formula	symmetry	functional	result
Y2RhSi	Amm2	r2SCAN meta-GGA	elastic constant (C11) 118 GPa; elastic constant (C12) 81.8 GPa; elastic constant (C13) 82.4 GPa; elastic constant (C22) 119 GPa; elastic constant (C23) 65.4 GPa; elastic constant (C33) 119 GPa
PtSO4	P4_2/m	r2SCAN meta-GGA	elastic constant (C11) 56.6 GPa; elastic constant (C12) 1.2 GPa; elastic constant (C13) 34.7 GPa; elastic constant (C33) 159 GPa; elastic constant (C44) 15.2 GPa; elastic constant (C66) 9.6 GPa
Ba5Sr3	Pmm2	r2SCAN meta-GGA	elastic constant (C11) 19.9 GPa; elastic constant (C12) 2.5 GPa; elastic constant (C13) 9.0 GPa; elastic constant (C22) 20.8 GPa; elastic constant (C23) 2.2 GPa; elastic constant (C33) 20.4 GPa
Mg5Au	Cmcm	r2SCAN meta-GGA	elastic constant (C44) 39.4 GPa; elastic constant (C55) 25.4 GPa; elastic constant (C66) 23.3 GPa
LaNiZr2N4	Cmcm	r2SCAN meta-GGA	elastic constant (C11) 400 GPa; elastic constant (C12) 126 GPa; elastic constant (C13) 93.4 GPa; elastic constant (C22) 399 GPa; elastic constant (C23) 130 GPa; elastic constant (C33) 351 GPa
TlCuAsO4	C2/c	r2SCAN meta-GGA	elastic constant (C44) 7.9 GPa; elastic constant (C55) 18.5 GPa; elastic constant (C66) 24.2 GPa; elastic constant (C15) 6.6 GPa; elastic constant (C25) -3.9 GPa; elastic constant (C35) -2.9 GPa
Sr4TeS3	R-3m	r²SCAN+rVV10	elastic constant (C11) 88.8 GPa; elastic constant (C12) 24.8 GPa; elastic constant (C13) 33.0 GPa; elastic constant (C33) 80.8 GPa; elastic constant (C44) 41.0 GPa; elastic constant (C14) -11.1 GPa
Dy3CuSnSe7	P6_3	r2SCAN meta-GGA	elastic constant (C11) 98.9 GPa; elastic constant (C12) 40.3 GPa; elastic constant (C13) 40.7 GPa; elastic constant (C33) 67.2 GPa; elastic constant (C44) 25.6 GPa
CsAsF4	P21	r2SCAN meta-GGA	elastic constant (C11) 23.6 GPa; elastic constant (C12) 13.2 GPa; elastic constant (C13) 11.3 GPa; elastic constant (C22) 21.5 GPa; elastic constant (C23) 6.6 GPa; elastic constant (C33) 30.5 GPa
Y6NiAs2	P-62m	r2SCAN meta-GGA	elastic constant (C11) 115 GPa; elastic constant (C12) 45.6 GPa; elastic constant (C13) 46.4 GPa; elastic constant (C33) 107 GPa; elastic constant (C44) 48.6 GPa
Ni3Cu	C2/m	r2SCAN meta-GGA	elastic constant (C11) 362 GPa; elastic constant (C12) 109 GPa; elastic constant (C13) 135 GPa; elastic constant (C22) 356 GPa; elastic constant (C23) 153 GPa; elastic constant (C33) 322 GPa
CrPd6Au	P4/mmm	r2SCAN meta-GGA	elastic constant (C11) 213 GPa; elastic constant (C12) 153 GPa; elastic constant (C13) 152 GPa; elastic constant (C33) 212 GPa; elastic constant (C44) 71.6 GPa; elastic constant (C66) 82.8 GPa